Simulation summary

r2SCAN meta-GGA predicts that In3Ga3PAs5 in R3, No. 146 (-0.5% strain applied along the [0001] axis) has a lattice constant a of 7.149 Å, a lattice constant c of 20.37 Å, a density of 5.299 g/cm³, a mean distance to the nearest neighbour of 2.490 Å, a shortest distance from P to its first shell of neighbours of 2.439 Å and a longest distance from P to its first shell of neighbours of 2.573 Å.
HSE06 hybrid DFT gives Sr4Zr3O10 in I4/mmm, No. 139 (+3% strain applied along the [100] axis) a volume of 15.0 Å³ per atom.
BEEF-vdW predicts that AgAlZrTe4 in I-4, No. 82 has a volume of 36.3 Å³ per atom.
MS2 gives MoCr2Ge in Ama2, No. 40 ((010) plane strained biaxially by -3%) a density of states within about 0.2 eV of the Fermi level of 0.628 states/eV per atom.
r2SCAN meta-GGA gives Mg3Zn2S2Te3 in Imm2, No. 44 a shear modulus (Hill average) of 18.64 GPa, a Young's modulus (Hill average) of 49.73 GPa, a Poisson's ratio (Hill average) of 0.334, a longitudinal speed of sound in a polycrystal of 4.334 km/s and a transverse speed of sound in a polycrystal of 2.165 km/s.
HSE06@PBE predicts that MgSn5O6 in P4mm, No. 99 ((001) plane strained biaxially by +1%) has a theoretical smallest direct gap of 2.037 eV.
HSE06 hybrid DFT predicts that UPd4Sn in F-43m, No. 216 has a density of states within about 0.2 eV of the Fermi level of 0.814 states/eV per atom, a spin polarisation near the Fermi level of 27.12 % and a largest spin moment on one atom of 2.287 μB.
DFT-LDA predicts that FeCu2Au in R-3m, No. 166 has a magnetic moment of 0.65 μB per atom.
HSEsol gives Cs2CdF4 in I4/mmm a bulk modulus of 39 GPa.
HSE06+D3(BJ) predicts that C14H12F12I2N2 in P-1, No. 2 has a theoretical band gap of 5.32 eV.
DFT-LDA gives V2TaNbO8 in Cmm2, No. 35 (in the ferromagnetic phase) a density of states within about 0.4 eV of the Fermi level of 0.440 states/eV per atom, a spin polarisation near the Fermi level of 88.27 % and a largest spin moment on one atom of 1.388 μB.
DFT (PBEsol) gives LuGaAl2O6 in P4/mmm, No. 123 a lowest optical phonon at the zone centre (negative if imaginary) of -385.3 cm⁻¹.
HISS gives C16H6F4N2O2 in P21/c, No. 14 (2 GPa) (remark: doubtful) a hole mass (harmonic mean over directions) of 3.736 m_e.
DFT (PBEsol) predicts that ErPdAs2 in P4/nmm, No. 129 (same cell size and shape as UPdAs2) has a density of states within about 0.2 eV of the Fermi level of 2.261 states/eV per atom, a spin polarisation near the Fermi level of -71.10 % and a largest spin moment on one atom of 2.548 μB.
HSE06 hybrid DFT gives VPt3 in P63/mmc, No. 194 a theoretical band gap of 0.00 eV.
HSE06+BSE gives Al3N2As in Cmc21, No. 36 ((001) plane strained biaxially by +1.5%) a refractive index at 589 nm with excitons of 2.949.